{"compound": "ordered AlP0.5As0.5", "space_group": "R3m", "method": "PBEsol+D3(BJ)", "calculated bandgap energy [eV]": 1.29}
{"compound": "Ni2AuSn4", "space_group": "R-3m", "system": "+1.2% biaxial strain in the (11-20) plane", "method": "r²SCAN", "calculated bandgap energy [eV]": 0.00}
{"compound": "Ti2WTa3C6", "space_group": "P-3m1", "system": "uniaxial [11-20] strain of +1%", "method": "GGA-PBEsol", "calculated bandgap energy [eV]": 0.00}
{"compound": "Tl2PdIr2FeTi2", "space_group": "P-4m2", "method": "PBEsol+SOC", "calculated bandgap energy [eV]": 0.00}
{"compound": "InFeRuV", "space_group": "F-43m", "method": "GGA-PBEsol", "calculated bandgap energy [eV]": 0.00}
{"compound": "Pt2HfSe5Te", "space_group": "P3m1", "system": "(0001) biaxial strain, ε = -0.75%", "method": "HSE12s+SOC", "calculated bandgap energy [eV]": 0.00}
{"compound": "TaTiCo3Cu", "space_group": "R3m", "system": "+2.4% uniaxial strain along [0001]", "method": "HISS+SOC", "calculated bandgap energy [eV]": 0.00}
{"compound": "bismuth indate", "space_group": "Pna2_1", "method": "GGA-PBEsol", "calculated bandgap energy [eV]": 2.80}
{"compound": "CdNaF3", "space_group": "R3c", "system": "uniaxial [11-20] strain of -1%", "method": "r²SCAN", "calculated bandgap energy [eV]": 4.20}
{"compound": "ZrSeS", "space_group": "P-4m2", "system": "keeping the TiSeS lattice", "method": "GFN1-xTB (tight binding)", "calculated bandgap energy [eV]": 0.17, "lab value": "ZrSeS (P-3m1): band gap 1.46 eV (single crystal, n-type, approximate)"}
{"compound": "LiNCO", "space_group": "Cmcm", "method": "rev-vdW-DF2", "calculated bandgap energy [eV]": 5.13}
{"compound": "MoPt2SnS8", "space_group": "P2/m", "method": "vdW-DF3-opt2", "calculated bandgap energy [eV]": 0.00}